1. monoclinic hafnium(IV) oxide, C(i), charge -1, spin 1/2, about C1 symmetry, nucleus: O with 1 C at 1.43 Å and 3 Hf at 2.10 to 2.28 Å, 1.43 Å from the atom with the most spin: DD-PBE0 on HSE06 geometries (remark: this charge is never the stable one) isotropic ¹⁷O hyperfine coupling a -14.8 MHz, axial ¹⁷O hyperfine coupling b (A∥ = a + 2b) -24.4 MHz, quadrupole coupling eQVzz/h of ¹⁷O -4.93 MHz, net spin on the atom (in its Voronoi cell) 0.138 electrons
2. wurtzite ZnO (P63mc), F on O's site next to a vacancy of Zn, charge +1, spin 1, about Cs symmetry, nucleus: O with 4 Zn at 1.95 to 1.98 Å, 3.02 Å from the atom with the most spin, mean of 2 alike: r2SCAN on HSE06 geometries (remark: in a test radical the isotropic part was over 25% off the all-electron value) isotropic ¹⁷O hyperfine coupling a -2.43 MHz, axial ¹⁷O hyperfine coupling b (A∥ = a + 2b) -3.82 MHz
3. alpha-quartz SiO2 (P3221), C on O's site next to P on Si's site, charge 0, spin 1/2, about C1 symmetry, nucleus: O with 2 Si at 1.60 to 1.62 Å, 2.77 Å from the atom with the most spin: DD-PBE0 on HSE06 geometries isotropic ¹⁷O hyperfine coupling a -1.88 MHz, axial ¹⁷O hyperfine coupling b (A∥ = a + 2b) -0.88 MHz, quadrupole coupling eQVzz/h of ¹⁷O -5.39 MHz, net spin on the atom (in its Voronoi cell) 0.004 electrons
4. α-aluminum(III) oxide, C(i), charge +1, spin 1/2, about C1 symmetry, nucleus: O with 4 Al at 1.86 to 1.91 Å, 2.36 Å from the atom with the most spin: PBEsol on HSE06 geometries (remark: this charge is never the stable one) isotropic ¹⁷O hyperfine coupling a -12.5 MHz, axial ¹⁷O hyperfine coupling b (A∥ = a + 2b) -3.90 MHz, net spin on the atom (in its Voronoi cell) 0.023 electrons
5. InGaZnO4 (P2/m), Zn on Ga's site next to Zn on Ga's site, Ga and Zn ordered in rows, charge 0, spin 1, about C2h symmetry, nucleus: O with 1 Zn at 1.93 Å and 3 In at 2.17 to 2.20 Å, 2.92 Å from the atom with the most spin, mean of 2 alike: PBEsol on HSE06 geometries (remark: a mean over unlike nuclei or directions; not a gapped ground state in this method) isotropic ¹⁷O hyperfine coupling a -2.45 MHz, axial ¹⁷O hyperfine coupling b (A∥ = a + 2b) -4.92 MHz, quadrupole coupling eQVzz/h of ¹⁷O -1.45 MHz, net spin on the atom (in its Voronoi cell) 0.065 electrons
6. HfZrO4 (hafnium zirconate) (Pc), Cu(Hf), polar orthorhombic phase, Hf and Zr in alternate (001) planes, charge +2, spin 3/2, about C1 symmetry, nucleus: O with 2 Hf at 2.09 to 2.14 Å, 1 O at 2.19 Å and 1 Zr at 2.19 Å, 5.66 Å from the atom with the most spin: DD-PBE0 on HSE06 geometries (remark: a lower, rearranged state exists) isotropic ¹⁷O hyperfine coupling a -18.3 MHz, axial ¹⁷O hyperfine coupling b (A∥ = a + 2b) -19.6 MHz, quadrupole coupling eQVzz/h of ¹⁷O -4.98 MHz, net spin on the atom (in its Voronoi cell) 0.356 electrons
7. tetragonal strontium titanium trioxide (I4/mcm), V(Ti), charge -3, spin 1/2, about C1 symmetry, nucleus: O with 2 Ti at 1.90 to 2.06 Å and 3 Sr at 2.68 to 2.83 Å, 5.12 Å from the atom with the most spin: DD-PBE0 on HSE06 geometries (remark: this charge is never the stable one; some of the distortion may be the host's own) isotropic ¹⁷O hyperfine coupling a -3.17 MHz, axial ¹⁷O hyperfine coupling b (A∥ = a + 2b) -3.68 MHz, quadrupole coupling eQVzz/h of ¹⁷O -0.92 MHz, net spin on the atom (in its Voronoi cell) 0.022 electrons
8. hexagonal germanium(IV) oxide, V(O)-V(O) pair, charge -1, spin 1/2, about C2 symmetry, nucleus: O with 2 Ge at 1.73 to 1.75 Å, 6.28 Å from the atom with the most spin, mean of 2 alike: HSE06 isotropic ¹⁷O hyperfine coupling a -4.58 MHz, axial ¹⁷O hyperfine coupling b (A∥ = a + 2b) -0.47 MHz, quadrupole coupling eQVzz/h of ¹⁷O -7.66 MHz, field-gradient asymmetry η 0.58, net spin on the atom (in its Voronoi cell) 0.003 electrons, net p spin on the atom (in its PAW sphere) 0.002 electrons
9. m-zirconium(IV) oxide, C(i), charge +3, spin 1/2, about C1 symmetry, nucleus: O with 1 C at 1.39 Å and 3 Zr at 2.26 to 2.32 Å, 1.39 Å from the atom with the most spin: HSE06 (remark: this charge is never the stable one) isotropic ¹⁷O hyperfine coupling a -23.8 MHz, axial ¹⁷O hyperfine coupling b (A∥ = a + 2b) -13.6 MHz, quadrupole coupling eQVzz/h of ¹⁷O -7.56 MHz, field-gradient asymmetry η 0.16, net spin on the atom (in its Voronoi cell) 0.074 electrons, net s spin on the atom (in its PAW sphere) 0.003 electrons
10. HfSiO4 (I41/amd), vacancy of Hf, charge -3, spin 1/2, about Cs symmetry, nucleus: O with 1 Si at 1.61 Å and 2 Hf at 2.13 to 2.30 Å, 2.74 Å from the atom with the most spin, mean of 2 alike: DD-PBE0 on HSE06 geometries (remark: this charge is never the stable one) isotropic ¹⁷O hyperfine coupling a -1.12 MHz, axial ¹⁷O hyperfine coupling b (A∥ = a + 2b) -4.00 MHz, net spin on the atom (in its Voronoi cell) 0.019 electrons